{"compound": "rutile VO2", "space_group": "P42/mnm", "system": "NM calculation", "method": "DFT-PBE", "calculated band-gap energy [eV]": 0.00, "experimental value": "VO2 (monoclinic): band gap = 0.7 eV (semiconducting phase below 68 C)"}